LAK on r2SCAN+rVV10 geometries run on 2H-MoS2 (P63/mmc) substitutionally doped with iron to 7.7×10²⁰ cm⁻³ (4.17% of the molybdenum sites), bulk van der Waals crystal, ordered neutral dopants, lattice fixed at undoped-host r2SCAN+rVV10 values, mm2 (C2v) site, without spin-orbit coupling (remark: not checked against measurements; another form is close in energy, and other methods may prefer it) finished: change in VBM energy due to doping, with the host atom cores as reference = -0.016 eV, band-unfolding weight of the VBM state = 72 %, Fe contribution to the valence band maximum = 7.7 %, VBM exchange splitting ΔEex (minority − majority) = -0.041 eV, ΔE_CBM (doped minus undoped, host cores aligned) = 0.006 eV, Bloch character retained by the conduction band edge = 80 %